When an isolated 1.16 nm thick (0001) slab of Al₃Ir (P6₃/mmc, no. 194) (9 atomic layers, both faces Al-terminated and cut 1.32 Å above the next Al/Ir layer, 300 K, current along [1-100]) is calculated with RPBE on rescaled r2SCAN geometries (remark: not checked against measurements), the ballistic conductance per unit width for a Fermi level shift of -0.2 eV is 7.03 G₀/nm, the ballistic conductance per unit width for a Fermi level shift of -0.1 eV is 6.66 G₀/nm, the ballistic conductance per unit width for a Fermi level shift of +0.1 eV is 5.48 G₀/nm and the ballistic conductance per unit width for a Fermi level shift of +0.2 eV is 5.17 G₀/nm.